Simulation summary

1. the reaction N2H4* → 2 NH2* on Ir(111) precovered with 1.2 (MeCp) per nm², 1.61 nm² cell: harmonic transition-state theory on RPBE//rev-vdW-DF2 log10 k_fwd (s⁻¹) at 200 °C 7.9, log10 k_fwd (s⁻¹) at 300 °C 8.7, log10 k_fwd (s⁻¹) at 400 °C 9.2, log10 of the site-normalized backward rate constant in s⁻¹ at unit coverages, 300 °C 1.9
2. CH2NH2* dissociation into CH2* and NH2* on Ru(0001): harmonic transition-state theory on rev-vdW-DF2 (remark: this method missed its lab check on barriers) log10 k_fwd (s⁻¹) at 200 °C 3.4, log10 k_fwd (s⁻¹) at 300 °C 5.4, log10 k_fwd (s⁻¹) at 400 °C 6.7, log10 of the site-normalized backward rate constant in s⁻¹ at unit coverages, 300 °C 0.3
3. the reaction Si2H6* + F* → SiH3SiH2* + HF* on Mo(110) precovered with 7.1 F per nm², 1.12 nm² cell: harmonic transition-state theory on r2SCAN+rVV10//rev-vdW-DF2 (remark: the same calculation in rev-vdW-DF2 missed its lab check on clean surfaces' barriers; the layer rearranges into a higher form than its reference, and a lower one may exist; an adsorbate has partly split; an adsorbed state may be short-lived; it may split as it lands) log10 of the forward rate constant in s⁻¹ at 200 °C, per site at unit coverages -4.9, log10 of the forward rate constant in s⁻¹ at 300 °C, per site at unit coverages -1.6, log10 of the forward rate constant in s⁻¹ at 400 °C, per site at unit coverages 0.7
4. ZnCl2* → ZnCl* + Cl* on Rh(111) precovered with 11.9 Zn/nm², supercell area of 1.01 nm²: harmonic transition-state theory on r2SCAN+rVV10//rev-vdW-DF2 (remark: the same calculation in rev-vdW-DF2 missed its lab check on clean surfaces' barriers; the surface itself rearranges; an adsorbed state may be short-lived; the slab's lower magnetic state isn't used) log10 k_fwd (s⁻¹) at 200 °C 11.8, log10 k_fwd (s⁻¹) at 300 °C 12.1, log10 k_fwd (s⁻¹) at 400 °C 12.2
5. the reaction SiF3I* → SiF3* + I* on Co/Si-terminated CoSi(100): harmonic transition-state theory on r2SCAN+rVV10//rev-vdW-DF2 (remark: the same calculation in rev-vdW-DF2 missed its lab check on barriers; the slab's lower magnetic state isn't used) log10 k_fwd (s⁻¹) at 200 °C 10.0, log10 k_fwd (s⁻¹) at 300 °C 10.4, log10 k_fwd (s⁻¹) at 400 °C 10.7, log10 of the site-normalized backward rate constant in s⁻¹ at unit coverages, 300 °C -1.6, log10 γ at 300 °C, γ = reaction probability per gas-surface collision 0.0